Within DFT (PBE), ordered Ge₁.₅Si₁.₅N₄ (space group No. 9) (applied [010]–[001] shear of +4.5%) is found to have a calculated VBM–CBM gap of 3.47 eV.

Within MACE-MPA-0 (machine-learned potential), Hf₂Ti₂CN₃ (space group No. 25) is found to have a formation energy per atom of -1.60 eV/atom.